Computed values

Formula & System & Method & Remark & Result \\
\hline
substitutional C at the Al site 2.1 Å below the Al/Ni-terminated NiAl(110) surface & C moves off-site on relaxation & rev-vdW-DF2 & this method missed its lab check on pure metals; metastable, as a structure with a displaced host atom lies lower & substitution energy of C for Al (C referenced to gas-phase CH4 minus 2 H2, Al to solid Al) 4.60 eV \\
single fluorine solute atom on a substitutional site 0.7 Å below the (111) surface of molybdenum & F moves off-site on relaxation & RPBE on rescaled rev-vdW-DF2 geometries & the same calculation in rev-vdW-DF2 missed its lab check on pure metals & F-for-Mo substitutional energy with μ(F) = E(HF, gas) − ½E(H2, gas) and μ(Mo) = E(solid Mo) per atom 0.18 eV; segregation energy relative to the equivalent site 5.2 Å below the surface (negative if this site is favored) -3.96 eV \\